DFT-HSE06 run on complex of one oxygen vacancy and 2 fluorine atoms near the a-Al2O3/a-In3GaZn2O8 interface, 0.4 Å into the a-Al2O3 from interface 1 (remark: one site in one model; not checked against measurements) finished: Eb relative to 2 free F atoms (positive if bound), at fixed charge q = 0 = 11.20 eV
HISS run on complex of one oxygen vacancy and 2 fluorine atoms near the a-Al2O3/a-InGaZn4O7 interface, 1.0 Å into the a-InGaZn4O7 from interface 1 (remark: one site in one model; a lower structure may be missing; not checked against measurements) finished: Eb relative to 2 free F atoms (positive if bound), EF at the VBM of a-InGaZn4O7 = 3.38 eV, binding energy of 2 F relative to free atoms (positive = bound), with the Fermi level at midgap of amorphous InGaZn4O7 = 6.77 eV
DFT-HSE06 run on single oxygen vacancy with 2 extra F near the amorphous SiO2/amorphous InGaZnO4 heterointerface (model 2), 0.5 Å into the a-InGaZnO4 from interface 1 (remark: one site in one model; includes a wider rearrangement of the stack; a lower structure may be missing; not checked against measurements) finished: Eb relative to 2 free F atoms (positive if bound), EF at the VBM of a-InGaZnO4 = 4.90 eV, binding energy of 2 F relative to free atoms (positive = bound), with the Fermi level at midgap of amorphous InGaZnO4 = 7.53 eV, Eb relative to 2 free F atoms (positive if bound), EF at the CBM of a-InGaZnO4 = 10.15 eV
HISS run on complex of one oxygen vacancy and 2 fluorine atoms near the a-HfO2/a-InGa3Zn2O8 interface, 2.0 Å into the a-HfO2 from interface 1 (remark: one site in one model; not checked against measurements) finished: Eb relative to 2 free F atoms (positive if bound), at fixed charge q = +1 = 8.79 eV, Eb relative to 2 free F atoms (positive if bound), at fixed charge q = 0 = 11.72 eV
HISS run on complex of one oxygen vacancy and 2 fluorine atoms near the a-Al2O3/a-InGaZnO4 interface, 1.2 Å into the a-Al2O3 from interface 1 (remark: one site in one model; includes a wider rearrangement of the stack; not checked against measurements) finished: Eb relative to 2 free F atoms (positive if bound), at fixed charge q = 0 = 9.96 eV
DFT-HSE06 run on complex of one oxygen vacancy and 2 fluorine atoms near the a-HfO2/a-In2O3 interface, 1.3 Å into the a-In2O3 from interface 1 (remark: one site in one model; not checked against measurements) finished: Eb relative to 2 free F atoms (positive if bound), at fixed charge q = 0 = 9.90 eV
DFT-HSE06 run on complex of one oxygen vacancy and 2 fluorine atoms near the a-HfO2/a-InGaZn4O7 interface, 0.9 Å into the a-InGaZn4O7 from interface 2 (remark: one site in one model; not checked against measurements) finished: Eb relative to 2 free F atoms (positive if bound), at fixed charge q = 0 = 9.22 eV, Eb relative to 2 free F atoms (positive if bound), EF at the CBM of a-InGaZn4O7 = 9.22 eV